Computed values

Crystal	System	Method	Remark	Result
gas-phase reaction ZnCl(NEt2) → ZnHCl + EtN=CHMe	-	CCSD(T)//PBE0-D3(BJ)	not checked against measurements	reaction enthalpy ΔHr at T = 298 K 96.3 kJ mol⁻¹
gas-phase reaction cyclo[C(CH(CH3)2)CH2CH2CH(CH3)CH2CH] → cyclo[C(CHCH3)CH2CH2CH(CH3)CH2CH] + CH3	-	RPBE//PBE0-D3(BJ)	-	reaction enthalpy ΔrH at T = 298 K 256.7 kJ mol⁻¹
the gas-phase reaction Si(CH3)3(N(C(CH3)(NCH(CH3)2))(CH(CH3)2)) → Si(CH3)3(N(C(CH3)(N))(CH(CH3)2)) + CH3CHCH3	-	RPBE//PBE0-D3(BJ)	not checked against measurements	reaction enthalpy ΔrH at T = 298 K 246.5 kJ mol⁻¹
the gas-phase ligand exchange Ir(acac)(CO)2 + SiH2Cl2 → IrCl(CO)2 + SiH2ClOC(CH3)(CHC(CH3)(O))	acac: acetylacetonate	r2SCAN-D4//ωB97X-D3(BJ)	not checked against measurements	enthalpy change of the reaction at 298 K 100.7 kJ mol⁻¹